At the r2SCAN meta-GGA level, Mg2Zn3Al (R-3m) (-0.8% biaxial strain in the (0001) plane) shows an ε⊥ (normal to the (0001) plane) of 0.697 %.

According to DFT (PBEsol), La2GeSi (Amm2) has a ρ(300 K) of 48 micro-ohm cm.

According to HSE12, VW2N3 (R32) has a theoretical energy gap of 0.0 eV.

At the HSE06 hybrid DFT level, Ga2Al4N5P (P3m1) shows a bulk modulus of 172 GPa.